First-principles data

r2SCAN predicts that IrV5Si2 (Pm, No. 6) has a heat of formation of -0.64 eV per atom.
r²SCAN+rVV10 gives AsF5 (I4) a calculated band gap Eg of 5.25 eV.